DFT results

Boltzmann equation in r2SCAN run on theta-aluminium oxide [C2/m], temperature: 300 finished: directionally averaged lattice thermal conductivity κL at 300 K from the r2SCAN phonon BTE = 37.88 W m⁻¹ K⁻¹, r2SCAN BTE phonon thermal conductivity κph in the direction of poorest heat conduction at 300 K = 28.17 W m⁻¹ K⁻¹, κph anisotropy ratio (max/min, 300 K, r2SCAN-BTE) = 1.76, r2SCAN BTE mode-averaged phonon linewidth normalized by frequency at 300 K = 0.71 %, off-diagonal fraction κOD/κL at 300 K (BTE, r2SCAN) = 1.17 % [observed: Al2O3 (α, R-3c): thermal conductivity = 36 W/(m K) (298 K, dense)]
r2SCAN+rVV10 run on Hg2Zn3Se5 [Imm2] finished: formation energy = -0.6 eV/atom